A manganese-on-scandium substitution (MnSc) in Pt₉CrSc₂ (No. 123) (sublattice concentration 1/4) was studied in BEEF-vdW, where its average DOS within approximately ±0.4 eV of the Fermi level equals 0.861 states/eV per atom, its electron spin polarization in an energy window around E_F equals 30.66 %, its M_tot per cell equals 9.068 μ_B and its maximum local spin moment equals 3.854 μ_B.
A neutral gold-on-gallium antisite (AuGa) in GaAu₂Ba₅ (No. 140) (32-atom supercell) was studied in r²SCAN, where its average DOS within approximately ±0.4 eV of the Fermi level equals 0.965 states/eV per atom.
Within PBEsol, a neutral fluorine vacancy defect (VF) (site 1 of 3) in ZnCuF₅ (No. 15) (28-atom supercell) (remark: not the ground state; doubtful: the moment doesn't fit the electron count, so bands are partly filled on this k-mesh) is found to have an average DOS within approximately ±0.4 eV of the Fermi level of 0.240 states/eV per atom, an electron spin polarization in an energy window around E_F of -9.82 %, a M_tot per cell of 4.478 μ_B and a maximum local spin moment of 1.032 μ_B.
IrCuCl₆ (No. 12) was studied in r²SCAN, where its average DOS within approximately ±0.4 eV of the Fermi level equals 0.433 states/eV per atom, its electron spin polarization in an energy window around E_F equals -56.05 % and its maximum local spin moment equals 0.564 μ_B.
Within rMS-RPBEl, a neutral magnesium vacancy defect (VMg) (site 5 of 5) in MnMg₁₅ (No. 187) (48-atom supercell) is found to have an average DOS within approximately ±0.4 eV of the Fermi level of 0.405 states/eV per atom, an electron spin polarization in an energy window around E_F of -16.38 % and a maximum local spin moment of 4.043 μ_B.
A neutral Pd-on-Sc antisite in ScPd2Ni (P4/mmm) (32-atom cell) was studied in r²SCAN, where its average DOS within approximately ±0.4 eV of the Fermi level equals 0.731 states/eV per atom, its electron spin polarization in an energy window around E_F equals -44.73 % and its maximum local spin moment equals 0.541 μ_B.
Ga substituting for Ge in Y2Rh3Ge (R-3m) (1 in 4) was studied in HISS, where its average DOS within approximately ±0.4 eV of the Fermi level equals 0.379 states/eV per atom.
A palladium-on-copper substitution (PdCu) (next to 6 Hf and 3 Zn) in ZnCuHf (No. 157) (sublattice concentration 1/9) was studied in AM05, where its average DOS within approximately ±0.4 eV of the Fermi level equals 0.621 states/eV per atom.